Compound  System  Method  Remark  Work function [eV]
CoCuAl  (100)-oriented slab, about 7 Å thick  GGA-PBEsol  doubtful  4.42